Computed values

Task: estimate the r2SCAN-D4//ωB97X-D3(BJ) result for the reactant complex of the gas-phase protolysis Si(CH3)4 + HI → SiI(CH3)3 + CH4 (singlet) (remark: not checked against measurements).
Answer: ΔH_298 with respect to the isolated reactants -0.5 kJ mol⁻¹

Q: What does hybrid DFT (HSE06) give for the Al–vacancy complex (Al_Zn–V_Ga) in Ga1 In1 O4 Zn1 [P2/m] (ordered cation arrangement, net magnetization 1 μB (q = +1), 0 μB (q = 0)) (remark: one charge is never the lowest (negative U))?
A: The mass-weighted atomic displacement between the relaxed +1 and 0 charge states is 3.82 amu^½ Å and the peak atomic displacement for the +1/0 charge-state pair is 0.31 Å.

Task: estimate the LAK with a full core hole on r2SCAN geometries result for an O atom (neighbours Zn at 1.91 Å (which has 4 O), In at 2.09 Å (5 O), In at 2.16 Å (6 O), Ga at 2.31 Å (4 O); 2.34 Å from the defect) at an O vacancy (charge 0; the missing O was bonded to 1 In, 1 Ga and 2 Zn; nearest metals In at 1.5 Å, Ga at 1.8 Å, Zn at 1.8 Å, Zn at 2.8 Å and Ga at 3.7 Å) in amorphous In-Ga-Zn oxide (In:Ga:Zn = 2:1:1) (1 eV broadening, energy scale calibrated to ZnO's measured peak) (remark: not checked against measurements; a learned potential made the glass).
Answer: cross section at the 1st of 4 maxima in the O K-edge NEXAFS spectrum 0.95 Mb, O K-edge absorption cross section at the 2nd of 4 peaks 0.94 Mb, O K-edge XANES intensity at the top of peak 3 of 4 (as a cross section) 0.58 Mb and maximum cross-section of the 4th of 4 peaks in the O K-edge absorption spectrum 0.44 Mb

Task: estimate the DFT (r2SCAN) result for Ga1 N1 [F-43m] (under uniaxial tension along [100], all other stress components relaxed).
Answer: strain energy at 1% tensile strain 0.6 meV per atom, strain energy at 2.5% tensile strain 4.0 meV per atom, strain energy at 5% tensile strain 16.6 meV per atom, strain energy at 7.5% tensile strain 38.5 meV per atom, strain energy at 10% tensile strain 69.9 meV per atom and strain energy at 12.5% tensile strain 111.4 meV per atom

Task: estimate the TASK result for V_Ga near the interface of Si3N4 on the polar faces of Al0.25Ga0.75N (distance into Al0.25Ga0.75N from interface 1 of 5.8 Å, interface 1 being the metal-polar (0001) face of Al0.25Ga0.75N against Si3N4, neighbours 4 N) (remark: one site in one model; one charge is only metastable; the defect moves or rebonds away from this site; the same calculation in HSE06 missed its lab check).
Answer: ε(+4/+3) − E_VBM, Al0.25Ga0.75N -0.09 eV

Task: estimate the ωB97M-V/SMD//B3LYP-D4 result for the aqueous cleavage of the Si-O bond of Si(CH3)F2-OSiH3 (a cluster model of a low-k organosilicate) by HF (3 further explicit waters, etchant at 1 mol/L, an alternative to the lowest path found, associative path) (remark: this method missed its lab check).
Answer: Gibbs free energy barrier at 25 °C (largest rise from the reactants or any preceding minimum) 55.3 kJ mol⁻¹

Task: estimate the rev-vdW-DF2 result for the band of the Si-O stretch of OH bonded to Si (the lower in wavenumber of 2 such; one mode per cell) at the reacting site before the step O-H* + O-Si(nPr)Cl2* → (O)2Si(nPr)Cl* + HCl (earlier: Si(nPr)Cl3 binds at O-H and loses Cl as HCl) on amorphous SiO2 with 4.1 OH per nm² (1.5 nm² cell) (remark: such values missed their lab check in r2SCAN+rVV10; one small patch, and a learned potential made the glass).
Answer: harmonic wavenumber 903 cm-1

Task: estimate the ωB97X-D3(BJ) result for the vapor-phase conversion of IrCl(CO)3 and Al(C2H5)3 into Ir(C2H5)(CO)3 and Al(C2H5)2Cl by exchange of ligands.
Answer: distance between the newly bonded Ir and C atoms in the first product 2.15 Å, BO_Mayer(Ir–C) of the new bond in product 1 0.77, q_Ir (Hirshfeld, product 1) -0.01 e, length of the new aluminum–chlorine bond in the second reaction product 2.11 Å, Al-Cl Mayer BO (bond formed, product 2) 1.14 and charge on the aluminum centre in the second product by Hirshfeld partitioning 0.56 e

Task: estimate the DFT (r2SCAN) result for an isolated [2-1-10] nanowire with a diameter of 1.91 nm, made of Mo1 P1 [P-6m2] (64-atom Mo32P32 repeat unit) (remark: magnetic here, unlike the bulk, perhaps spuriously).
Answer: average bond length change upon relaxation from the ideal cut -0.5 % and largest center-to-center distance between atoms across the nanowire 18.4 Å

Q: What does HSE06-D3(BJ)//r2SCAN+rVV10 give for the reaction Ga(CH3)2* + H* → GaCH3* + CH4(g) (elimination from an adsorbed fragment; the group's CH3 leaves with the other site's H) at two bonded surface atoms (In-H and N-Ga(CH3)2) on otherwise adsorbate-free InN(10-10) surface (slab model with a 1.61 nm² lateral cell) (remark: not checked against measurements; a carrier lies partly on the slab's underside; the surface rearranged as it relaxed)?
A: The activation barrier is 2.01 eV.

Q: What does hybrid DFT (HSE06) give for the Ti–Y complex (Ti_Hf–Y_Hf) in ferroelectric orthorhombic HfO2 (charge 0, spin 1/2, about C1 symmetry, nucleus: O with 2 Hf at 2.13 to 2.25 Å, 1 Ti at 2.15 Å and 1 O at 2.25 Å, with the most spin) (remark: a lower, rearranged state exists; the electron may be partly the host's own)?
A: The a_iso(¹⁷O) is -61.9 MHz, the ¹⁷O anisotropic hfi parameter (A∥ − a)/2 is -94.6 MHz, the electric quadrupole interaction constant eQV_zz/h of O-17 is -9.18 MHz, the η_EFG is 0.05, the spin density integrated over the atom's Voronoi cell is 0.602 electrons and the s-orbital spin population in the atom's PAW sphere is 0.012 electrons.

Q: What does HSE06 at r2SCAN's lattice give for the H–H complex (H_i–H_i) in zinc-blende ZnSe [F-43m] (charge 0, D2d symmetry, local vibrational mode: the highest of 3, mainly a stretch of H-H)?
A: The ω_harm (64-site cell, 1 k-point) is 4251 cm-1.